Calculated properties

r²SCAN+rVV10 with HSE06 band edges gives a niobium substitutional on molybdenum in 3R-MoSeS (space group No. 160) (Δμ at the growth limit of lowest defect ΔHf) an energy of formation for net charge 0 with the electron chemical potential at the VBM of 0.21 eV and an energy of formation for net charge -1 with the electron chemical potential at the VBM of 0.28 eV.